Computed values

According to ωB97M-V//ωB97X-D3(BJ), gaseous Co(SiCl3)(tmeda)Cl (tmeda: tetramethylethylenediamine) has a ground-state spin multiplicity of 4.